First-principles data

Task: estimate the RPBE ΔSCF on r2SCAN+rVV10 geometries result for a surface Rh atom (bonded to 9 Rh, and to Br of the adsorbate; level with the adsorbate-free surface's top heavy atom; one of 6 alike) beside reacted Br2 (split into 2 × Br (on Rh)) on Rh(111) (clean surface) (adsorbate coverage of 1.01 per nm²) (remark: other products may be lower).
Answer: BE(Rh 3d5/2) relative to the Fermi edge with single-line experimental calibration 306.88 eV and Rh 3d5/2 BE shift from the substrate signal -0.34 eV